Calculated properties

r2SCAN+SOC gives mobile holes (h⁺) in Mo3WTe2Se6 (space group No. 156) (remark: The undoped crystal's own electrons and holes change the coefficient by 10 μV/K or more up to 10¹⁸ per cm³ at 600 K and up to 10²⁰ at 900 K, and the second set's often at heavier doping and lower temperature too. Those values, of which some even have their sign reversed, hang on the gap, and on giving electrons and holes the same relaxation time. r2SCAN usually makes a gap too narrow. HSE06 gives these bands a gap of 0.83 eV) a S at carrier concentration 1e+21 cm⁻³ and T = 300 K of 32 μV/K.
r2SCAN predicts that 193Ir Mössbauer spectroscopy of Au2IrSc3 (space group No. 123) has an iridium quadrupole splitting Δ of -0.61 mm/s, a principal EFG component V_zz at the Ir site of -3.95 ×10²¹ V/m² and an Ir-site field-gradient asymmetry parameter of 0.00.
r2SCAN predicts that C5A3 (C5A3) (remark: signs depend on the cell's orientation) has a SHG tensor component d31 of -0.10 pm/V, a SHG tensor component d32 of 0.08 pm/V and a SHG tensor component d33 of -0.05 pm/V.
r2SCAN+SOC gives Co3Ge2 (space group No. 187) a magnetic anisotropy constant K of 0.46 MJ/m³ and a MAE of 0.092 meV per magnetic atom.